Task: estimate the HSE06 result for TlTaF6 [R-3m] (remark: without LO-TO splitting).
Answer: highest zone-center phonon 694 cm-1

Task: estimate the rVV10 result for Rb2NaAgTiSe4 [C222].
Answer: theoretical band gap 1.2 eV

Task: estimate the LDA result for Pd4Au3Al [I4/mmm].
Answer: volume 15 Å³/atom

Task: estimate the PBEsol result for Cu2IrMg [P4/mmm].
Answer: formation energy -0.1 eV/atom